DFT results

## AuInSn [Pmn21]
HSE06 results
calculated energy band gap: 0.0 eV

## BeZn4Se2Te3 [Cm]
r2SCAN results
calculated minimum direct band gap: 1.706 eV